DFT results

Formula; Space group; Theory; μ_0M_s [T]; Fermi-level spin polarization [%]
trigonal MnPbLiCl₆; P3̄1c, no. 163; r²SCAN+U; 0.21; 100